First-principles data

According to spin-polarised G₀W₀@r2SCAN (with r2SCAN+U's spin-orbit coupling added), Mn3Nb6O11 (P-3m1) (start: r²SCAN) has a band gap by G0W0 from r2SCAN with spin-orbit coupling of 1.11 eV, a splitting of the conduction edge between the spins by G0W0 from r2SCAN with spin-orbit coupling of 0.00 eV and a margin from the conduction edge up to the lowest empty d level by G0W0 from r2SCAN with spin-orbit coupling of 0.00 eV.